Computed values

Task: estimate the r2SCAN+SOC result for a substitutional platinum impurity at the gold site (PtAu) in NbAu2 (space group #191) (dopant: Pt, 5.56%).
Answer: electronic density of states near the Fermi level (within about 0.4 eV) 0.319 states/eV per atom

Q: What does r2SCAN+rVV10 give for Ba substituting for K in KNaPH (space group P3m1) (1 in 18) (remark: doubtful)?
A: The total spin magnetic moment of the cell is 0.500 Bohr magnetons and the max. atomic spin moment m_s is 0.019 Bohr magnetons.

Q: What does rVV10 give for a sheet of SrInBF6 (space group P1) (2 layers)?
A: The cleavage energy E_cl is 0.29 J/m^2.

Q: What does PBEsol give for Sn substituting for Sb in In2AlP2Sb (space group Cm) (1 in 5) (remark: doubtful)?
A: The total spin magnetic moment of the cell is 0.120 Bohr magnetons and the max. atomic spin moment m_s is 0.011 Bohr magnetons.

Q: What does r2SCAN+D3(BJ)-ATM give for the (11-20) face of KLaS2 (space group #166) (film thickness 4.2 Å)?
A: The surface formation energy is 0.69 J/m^2.

Q: What does SOGGA give for the (110) face of Sc4AuGa3 (space group #123) (film thickness 11.8 Å)?
A: The computed band gap is 0.00 eV.

Task: estimate the r²SCAN result for a substitutional gallium impurity at the boron site (GaB) (site 1 of 3) in BaYB12 (space group #123) (1 out of 24).
Answer: electronic density of states near the Fermi level (within about 0.4 eV) 0.073 states/eV per atom

Task: estimate the r²SCAN result for Au6Cu (space group I4/mmm) (remark: doubtful: the cells may differ in a second way, such as a distortion that only some of them made, so their differences needn't come from the stated change).
Answer: ΔH_f -0.02 eV per atom

Task: estimate the PBEsol result for Bi substituting for Si in epsilon-FeSi (space group P213) (1 in 16) (remark: doubtful).
Answer: substitution energy E_sub 4.72 eV

Task: estimate the LAK result for neutral antimony on the gallium site (SbGa) (site 2 of 4) in Ga4AlAsSb4 (space group #8) (30-atom supercell, elemental reference states) (remark: doubtful: it includes the strain energy of another functional's geometry).
Answer: E_form 2.57 eV

Task: estimate the vdW-DF2 result for a neutral mercury self-interstitial (Hg_i) in CdHg6Te7 (space group #160) (supercell of 42 atoms).
Answer: computed E_LUMO − E_HOMO 0.000 eV

Task: estimate the HSE06 result for a substitutional iodine impurity at the selenium site (ISe) in MgBeSe2 (space group #122) (1 out of 16).
Answer: computed max. energy gap near E_F 3.201 eV and computed E_LUMO − E_HOMO 0.000 eV

Task: estimate the r²SCAN result for P substituting for Si (site 5 of 5) in Sn5Ge2Si5 (space group P3m1) (1 in 15).
Answer: electronic density of states near the Fermi level (within about 0.4 eV) 0.118 states/eV per atom

Q: What does PBEsol give for Zn12SiGe5O24 (space group #1)?
A: The bulk elastic modulus is 118 GPa.

Task: estimate the r²SCAN result for a substitutional lead impurity at the strontium site (PbSr) in SrGd2O4 (space group #227) (1 out of 4).
Answer: total spin magnetic moment of the cell 56 Bohr magnetons and max. atomic spin moment m_s 6.746 Bohr magnetons

Task: estimate the PBE0@PBE result for a 2D sheet of SbInSeTe2 (space group #160) (1L nanosheet) (remark: doubtful).
Answer: electron affinity 3.80 eV

Task: estimate the r²SCAN result for AgIn2SbSe2 (space group #119).
Answer: volume 30.5 Å^3/atom

Q: What does LMBJ give for Al2NP (space group #1)?
A: The CBM effective mass is 0.47 m_e.

Task: estimate the PBEsol result for Sb substituting for Si (12-fold site) in C49 TiSi2 (space group Cmcm) (1 in 36).
Answer: electronic density of states near the Fermi level (within about 0.4 eV) 0.312 states/eV per atom

Task: estimate the PBEsol result for FeGa4 (space group Im-3m).
Answer: electronic density of states near the Fermi level (within about 0.4 eV) 0.529 states/eV per atom, spin polarisation in the vicinity of the Fermi level 17.48 % and max. atomic spin moment m_s 1.346 Bohr magnetons

Task: estimate the MACE-MPA-0 (machine-learned potential) result for the (010) face of Y3Ni2Si2 (space group #71) (film thickness 4.1 Å).
Answer: surface formation energy 1.31 J/m^2

Q: What does HSE06 give for the (110) face of Ti5RhPd4 (space group #123) (film thickness 8.0 Å)?
A: The computed band gap is 0.00 eV.

Task: estimate the r²SCAN result for Hf3SnO8 (space group P2).
Answer: computed max. energy gap near E_F 4.411 eV and computed E_LUMO − E_HOMO 4.411 eV

Task: estimate the LDA result for Hf2Cu2GeSiBiSb (space group #24).
Answer: electronic density of states near the Fermi level (within about 0.4 eV) 0.277 states/eV per atom

Task: estimate the r2SCAN-L result for HfCuSi2 (space group #129).
Answer: electronic density of states near the Fermi level (within about 0.2 eV) 0.398 states/eV per atom

Q: What does r2SCAN+D3(BJ)-ATM give for N substituting for O (site 1 of 3) in SrGa2O4 (space group Ama2) (1 in 24)?
A: The substitution energy E_sub is 5.06 eV.

Q: What does PBEsol give for a neutral oxygen self-interstitial (O_i) in Sr4RuFeO8 (space group #65) (28-atom supercell, elemental reference states) (remark: doubtful)?
A: The E_form is 0.56 eV.

Q: What does r²SCAN give for Zr5Sb3Se (space group P63/mcm)?
A: The lattice parameter a is 8.559 Å and the unit-cell parameter c is 6.113 Å.

Task: estimate the r²SCAN result for a neutral germanium monovacancy (VGe) in ordered Si0.5Ge0.25Sn0.25 (space group #44) (32-atom supercell, elemental reference states) (remark: doubtful: it includes the strain energy of another functional's geometry).
Answer: E_form 3.33 eV

Task: estimate the HSE06 result for a neutral indium self-interstitial (In_i) in Y3PdIn5 (space group #157) (supercell of 27 atoms) (remark: doubtful: a label or description may not fit the structure that was computed).
Answer: electronic density of states near the Fermi level (within about 0.4 eV) 0.330 states/eV per atom

Q: What does EAM (force field) give for AgAl7 (space group #166) (remark: without LO-TO splitting)?
A: The ω_max(Γ) is 300 cm⁻¹.

Task: estimate the PBEsol result for Cs4CdHgTe4 (space group #23).
Answer: enthalpy of mixing ΔH_mix from the Ibam end members Cs2CdTe2 and Cs2HgTe2 0.513 meV per atom